Calculated properties

Task: estimate the DFT (PBEsol) result for Mo_{Zr} (site 3 of 3) in Zr5C3N2 [C2/m, No. 12] (substituted fraction x = 1/15).
Answer: DOS within ~0.4 eV of EF 0.261 states/eV per atom